DFT results

MACE-MPA-0 (machine-learned potential) run on SnSSe, free-standing 2D crystal finished: average in-plane Young's modulus of the sheet = 55.70 N/m
RPBE run on WS2, free-standing 2D crystal finished: average in-plane Young's modulus of the sheet = 133.6 N/m
PBEsol+D3(BJ) run on BSb, free-standing 2D crystal finished: average in-plane Young's modulus of the sheet = 90.80 N/m
r2SCAN meta-GGA run on MoS2, free-standing 2D crystal finished: average in-plane Young's modulus of the sheet = 131.6 N/m
GGA-PBEsol run on ZrSSe, sheet finished: average in-plane Young's modulus of the sheet = 69.93 N/m
GGA-PBE run on GaS, free-standing 2D crystal finished: average in-plane Young's modulus of the sheet = 78.22 N/m
PET-OMAD-S (machine-learned potential) run on GeSe, free-standing 2D crystal finished: average in-plane Young's modulus of the sheet = 32.47 N/m
PET-OMat-S (machine-learned potential) run on SnSb2Te4, free-standing 2D crystal finished: average in-plane Young's modulus of the sheet = 56.27 N/m
GGA-PBEsol run on InBiPF, free-standing 2D crystal finished: average in-plane Young's modulus of the sheet = 44.80 N/m
DFT-LDA run on Bi2Te3, free-standing 2D crystal finished: average in-plane Young's modulus of the sheet = 54.33 N/m
r2SCAN meta-GGA run on CsF, free-standing 2D crystal finished: average in-plane Young's modulus of the sheet = 24.13 N/m
WC run on PbSe, free-standing 2D crystal finished: average in-plane Young's modulus of the sheet = 53.38 N/m
GGA-PBE run on MoSTe, free-standing 2D crystal finished: average in-plane Young's modulus of the sheet = 100.4 N/m
GGA-PBEsol run on SnSe, free-standing 2D crystal finished: average in-plane Young's modulus of the sheet = 48.33 N/m
GGA-PBEsol run on Zn2PI, free-standing 2D crystal finished: average in-plane Young's modulus of the sheet = 61.38 N/m
MACE-MPA-0 (machine-learned potential) run on BiSbTe3, free-standing 2D crystal finished: average in-plane Young's modulus of the sheet = 43.95 N/m
PET-OMAD-S (machine-learned potential) run on MoW2Te6, sheet finished: average in-plane Young's modulus of the sheet = 87.93 N/m
PET-MAD-S 1.6 (machine-learned potential) run on ordered Ge0.5Sn0.5FI, free-standing 2D crystal finished: average in-plane Young's modulus of the sheet = 53.32 N/m
GGA-PBE run on MnCl2, free-standing 2D crystal (remark: not the ground state) finished: average in-plane Young's modulus of the sheet = 30.67 N/m, maximum local spin moment = 4.447 μB
r2SCAN meta-GGA run on HfSSe, free-standing 2D crystal finished: average in-plane Young's modulus of the sheet = 79.65 N/m
GGA-PBEsol run on ordered PbS0.5Se0.5, free-standing 2D crystal finished: average in-plane Young's modulus of the sheet = 44.76 N/m
GGA-PBEsol run on WTe2, free-standing 2D crystal finished: average in-plane Young's modulus of the sheet = 95.91 N/m
PET-OMAD-S (machine-learned potential) run on SnSe2, free-standing 2D crystal finished: average in-plane Young's modulus of the sheet = 52.66 N/m
GGA-PBEsol run on HfPtSeSTe2, free-standing 2D crystal finished: average in-plane Young's modulus of the sheet = 39.19 N/m